compound & symmetry & method & computed direct gap E$_{g}$^dir [eV] \\
\hline
KNbWO6 & Ima2 & HSE & 4.67 \\
LiOH & P4/nmm, No. 129 & HSE & 6.15 \\